KScIr4P4 (space group #123) / r2SCAN / ΔHf -0.76 eV/atom
Sc2Pd6B (space group #123) / r2SCAN / ΔHf -0.75 eV/atom
YPtGe3 (space group #65) / r2SCAN / ΔHf -0.66 eV/atom
BaSrFe4O8 (space group #157) / r2SCAN / ΔHf -2.18 eV/atom
NiTe2 (space group #205) / r2SCAN+rVV10 / ΔHf -0.18 eV/atom; vs experiment: NiTe2 (P-3m1): formation enthalpy -21 kcal/mol (298 K)
Sillén-type BaBiO2Br (space group Cmcm) / vdW-DF3-opt2 / ΔHf -2.09 eV/atom
LaRh2Cu3 (space group #191) / r2SCAN / ΔHf -0.29 eV/atom
LuAuBi (space group #194) / r2SCAN / ΔHf -0.64 eV/atom